Calculated properties

Fe3Pd13 (space group Im-3m), elements: metals
functional: r2SCAN meta-GGA
lowest formation energy of an AB + BA antisite defect pair: 0.03 eV

PdRh₂Se₄ (space group Fd-3m)
functional: r2SCAN meta-GGA
lowest formation energy of an AB + BA antisite defect pair: 0.57 eV

Ir₇Al (space group Fm-3m)
functional: r2SCAN meta-GGA
lowest formation energy of an AB + BA antisite defect pair: 0.73 eV

Zn₃TeSe₂ (space group Imm2), elements: metals
functional: r2SCAN+rVV10
lowest formation energy of an AB + BA antisite defect pair: 5.28 eV

ThAu₂ (space group P6/mmm)
functional: r2SCAN meta-GGA
lowest formation energy of an AB + BA antisite defect pair: 2.99 eV

In₂TeSe₂ (space group I4₁md)
functional: r2SCAN meta-GGA
remark: another defect is cheaper
lowest formation energy of an AB + BA antisite defect pair: 3.85 eV

Bi₆MoO₁₂ (space group R-3)
functional: r2SCAN meta-GGA
lowest formation energy of an AB + BA antisite defect pair: 0.69 eV

LaAu₃Si₂ (space group Cmcm), elements: metals
functional: r2SCAN+rVV10
lowest formation energy of an AB + BA antisite defect pair: 0.91 eV

silicon monoarsenide (SiAs) (space group P6₃/mmc), elements: metals
functional: r2SCAN meta-GGA
lowest formation energy of an AB + BA antisite defect pair: 1.55 eV

Cu₂ZnSiSe₃S (space group Cm)
functional: HSE06 hybrid DFT
lowest formation energy of an AB + BA antisite defect pair: 0.20 eV

Fe5Ga3Ge2 (space group C2/m), elements: metals
functional: r2SCAN meta-GGA
lowest formation energy of an AB + BA antisite defect pair: 0.04 eV

TiMnSi2 (space group Pbam)
functional: r2SCAN meta-GGA
lowest formation energy of an AB + BA antisite defect pair: 1.77 eV

BaCaHgTe3 (space group Cmcm)
functional: r2SCAN+rVV10
lowest formation energy of an AB + BA antisite defect pair: 0.88 eV

BiPtTe (space group P213)
functional: r2SCAN+rVV10
lowest formation energy of an AB + BA antisite defect pair: 0.22 eV

CaZrO3 (space group R-3), elements: metals
functional: r2SCAN meta-GGA
lowest formation energy of an AB + BA antisite defect pair: 1.59 eV

KNaMg₃O₄ (space group P-1), elements: metals
functional: r2SCAN meta-GGA
lowest formation energy of an AB + BA antisite defect pair: -0.44 eV

Cu₂BeSnTe₄ (space group I-42m), elements: metals
functional: r2SCAN+rVV10
lowest formation energy of an AB + BA antisite defect pair: 0.13 eV

MgZn₂Te₃ (space group Cc)
functional: r2SCAN meta-GGA
lowest formation energy of an AB + BA antisite defect pair: 0.00 eV

FeRh4Si2 (space group Pnma), elements: metals
functional: r2SCAN meta-GGA
lowest formation energy of an AB + BA antisite defect pair: 0.31 eV

half-Heusler TaRhSn
functional: r2SCAN+rVV10
lowest formation energy of an AB + BA antisite defect pair: 3.05 eV

YCo3B2 (space group P6/mmm)
functional: r2SCAN meta-GGA
lowest formation energy of an AB + BA antisite defect pair: 2.77 eV

tetragonal yttrium disilicide
functional: r2SCAN meta-GGA
remark: another defect is cheaper
lowest formation energy of an AB + BA antisite defect pair: 4.33 eV

Na₂AgAs₂ (space group C2/m)
functional: r2SCAN meta-GGA
lowest formation energy of an AB + BA antisite defect pair: 0.86 eV

Cu2AlBSe4 (space group I-4)
functional: r2SCAN meta-GGA
lowest formation energy of an AB + BA antisite defect pair: 0.32 eV